Computed values

InGaSb2 in P3m1, -2% biaxial strain in the (0001) plane; PBEsol (remark: without LO-TO splitting); top optical phonon 210 cm-1
TaNbP2 in P3m1; SevenNet-0 (machine-learned potential) (remark: doubtful: it relaxed to a cell whose proportions differ from the given one's by over 8%; without LO-TO splitting); top optical phonon 452 cm-1
Al4P2AsSb in P-42m, -3.6% uniaxial strain along [110], other dimensions held; PBE (remark: without LO-TO splitting); top optical phonon 411 cm-1
WSTe in P-6m2; PBE+D3(BJ) (remark: without LO-TO splitting); top optical phonon 403 cm-1